Simulation summary

Crystal & Theory & Work of separation W$_{sep}$ [J m⁻²] & Shortest film–substrate distance [Å] & Interfacial dipole energy [eV] \\
\hline
ZrSe$_{3}$ (001)/AlAs (100) & r2SCAN+rVV10 & 0.493 & 2.47 & -0.421 \\